DFT results

titanium niobium vanadium oxide Ti$_{2}$NbVO$_{8}$ [P2/m, No. 10], (001) biaxial strain, ε = +1.5% by MACE-MPA-0 (machine-learned potential) → energy relative to the unstrained cell 3.955 meV/atom, mean in-plane stress, positive in tension 3.765 GPa
intermetallic TaWMo$_{2}$Co$_{12}$ [P$\bar{6}$m2, No. 187], (0001) biaxial strain, ε = +2% by MACE-MPA-0 (machine-learned potential) → energy relative to the unstrained cell 13.35 meV/atom, mean in-plane stress, positive in tension 8.746 GPa
intermetallic VRh [Cmmm, No. 65], [010] axis strained uniaxially by -1.5% by MACE-MPA-0 (machine-learned potential) → energy relative to the unstrained cell 2.077 meV/atom, uniaxial stress, positive in tension -3.286 GPa
BaSrY2O5 [P-1], -1.5% biaxial strain in the (001) plane by r²SCAN → energy relative to the unstrained cell 4.021 meV/atom, mean in-plane stress, positive in tension -2.465 GPa